Calculations on SrNiF$_6$ [R$\bar{3}$] with r2SCAN+U yield an elastic constant (C15) of -17.2 GPa. With DFT-r2SCAN, we obtain for Cs$_2$KCo(CN)$_6$ [P2$_1$/c] an energy above hull of 25 meV/atom, a cohesive energy of 5.34 eV/atom and a density of 2.52 g/cm³. Calculations on NiRhTeO6 [P42nm] with r2SCAN+U yield a field gradient Vzz (Ni) of -0.80 ×10²¹ V/m², a field gradient's asymmetry (Ni) of 0.17, a quadrupole coupling size (Ni) of 3.13 MHz, a highest NQR line (Ni) of 1.57 MHz, a field gradient Vzz (Rh) of -14.8 ×10²¹ V/m² and a field gradient's asymmetry (Rh) of 0.19. With DFT-r2SCAN, we obtain for NiCuSb$_2$ [P$\bar{3}$m1] a nearest neighbours (Ni–Cu) of 2.55 Å and a nearest neighbours (Ni–Sb) of 2.61 Å.